Simulation summary

formula, symmetry, system, functional, remark, result, observed
ordered Ga0.5Al0.5P, R3m, "neutral Ga antisite on the P site (Ga_P) (next to 1 Al and 3 Ga), 28-site supercell, all Δμ = 0 relative to the elemental phases", GGA-PBEsol, doubtful: it includes the strain energy of another functional's geometry, E_form 2.95 eV, -
indium scandium aluminum nitride InSc3Al2N6, "P3m1, #156", "Hg substitutional on Sc (site 2 of 3), 1-in-9 replacement", GGA-PBE, -, net spin magnetisation per cell 1.004 μ_B; maximum spin magnetic moment on a single atom 0.103 μ_B, -
MoCo2B4 (100) surface, Immm, thickness t = 6.0 Å, GGA-PBE, -, computed band gap Eg 0.00 eV, -
Mo4Se5S3, Cm, "neutral Se vacancy (site 5 of 5), 24-atom cell", r²SCAN+D3(BJ), -, average outward displacement of the defect's nearest neighbors -0.045 Å; displacement d_max of the most displaced host atom 0.065 Å, -
cubic SnTe (110) surface, -, thickness t = 6.8 Å, DFT-LDA, -, work function 4.60 eV, "SnTe (Fm-3m): work function 5.1 eV (8e+20 carriers per cm³, p-type, from Al-Al2O3-SnTe junction, tunnelling)"
RbZrFeAs2, I-4m2, -, MACE-MPA-0 (machine-learned potential), doubtful: it relaxed to a cell whose proportions differ from the given one's by over 8%, lowest ω_opt(Γ) (< 0 if imaginary) 55.74 cm-1, -
MgIn2, -, "thin film exposing the (010) face, ~9 Å slab cut parallel to {001} of the tetragonal parent structure, with Cd occupying the outermost In sites", r²SCAN, -, electronic DOS in a window of about ±0.2 eV centered on the Fermi energy 0.565 states/eV per atom, -
TiTaCN, R3m, "S replacing N (S_N), substituted fraction x = 1/7", r²SCAN, -, electronic DOS in a window of about ±0.4 eV centered on the Fermi energy 0.336 states/eV per atom, -
ordered Sn0.75Ge0.25 (11-20) surface, P3m1, "film thickness: 6.8 Å, termination: H", PBE+D3(BJ), -, electron affinity 3.65 eV, -
wurtzite LiBr (10-10) surface, P63mc, thickness t = 3.6 Å, GGA-PBE, -, computed band gap Eg 5.36 eV, "bulk LiBr (NaCl structure, Fm-3m): band gap 7.6 eV"
ordered In0.5Ga0.5Sb (11-20) surface, P3m1, thickness t = 6.7 Å, GGA-PBE, -, electron affinity 4.38 eV, -
SiO2, P1, "N replacing O (N_O) (site 3 of 8), substituted fraction x = 1/16", r²SCAN, doubtful: it includes the strain energy of another functional's geometry, energy of substitution 5.34 eV, -
In2PN, P-4m2, -, GGA-PBE, -, Γ-point frequency of the computational cell's topmost phonon branch 430.9 cm-1; alloy formation enthalpy from the F-43m parent compounds InP and InN 142.0 meV/atom, -
TiIrO4, P21/c, "(010) surface, 6.9 Å film", GGA-PBEsol, -, average nearest-neighbor distance 1.875 Å; film thickness measured between the outermost atomic centers 6.677 Å; smallest interatomic separation 1.811 Å, -
ScHf3 (0001) surface, P63/mmc, thickness t = 10.1 Å, GGA-PBE, -, E_surf 1.64 J/m², -
ordered Sn0.5Si0.5O2, P21, "neutral native O interstitial (O_i), 24-site supercell, all Δμ = 0 relative to the elemental phases", GGA-PBEsol, doubtful: it includes the strain energy of another functional's geometry, E_form 1.16 eV, -
Ca2SeSO6, Pmn21, -, RPBE, -, computed band gap Eg 4.28 eV, -
ordered Sc0.8Al0.2N, C2/m, "neutral Sc vacancy defect (Vac_Sc) (site 1 of 2), 30-site supercell, all Δμ = 0 relative to the elemental phases", GGA-PBEsol, doubtful: it includes the strain energy of another functional's geometry, E_form 9.44 eV, -
Zr2N (001) surface, P42/mnm, thickness t = 6.6 Å, GGA-PBEsol, -, E_surf 2.45 J/m², -
CdZn2O3, P63mc, "neutral Zn vacancy defect (Vac_Zn) (site 1 of 2), 48-site supercell, all Δμ = 0 relative to the elemental phases", r²SCAN+D3(BJ)-ATM, -, E_form 5.99 eV, -
Al2O3, R-3, "neutral Al vacancy defect (Vac_Al) (site 2 of 3), supercell of 40 atoms", DFT-LDA, -, average outward displacement of the defect's nearest neighbors 0.108 Å; displacement d_max of the most displaced host atom 0.340 Å, -
Fe2CoNi, Pmmm, "(110) surface, 4.0 Å film", SevenNet-l3i5 (machine-learned potential), -, E_surf 1.88 J/m², -
TiCrO4, Pmn21, -, r²SCAN, -, computed band gap Eg 0.00 eV, -
NaAg2Al3O6, C2/m, -, MACE-MPA-0 (machine-learned potential), -, cell volume per atom 10.7 Å^3/atom, -